Pd9Cr2Ti in P4/mmm, tetragonal; HSE06; formation energy from the elements -0.44 eV atom⁻¹
Sr2LaNbO6 in C2/m; SevenNet-l3i5+D3(BJ) (machine-learned potential); formation energy from the elements -3.06 eV atom⁻¹
Ni2VS6 in C2/m, monoclinic; HSE06 (remark: doubtful: it includes the strain energy of another functional's geometry); formation energy from the elements -0.49 eV atom⁻¹
ordered Cs0.5K1.5S in I-42d, tetragonal; PBEsol; formation energy from the elements -1.06 eV atom⁻¹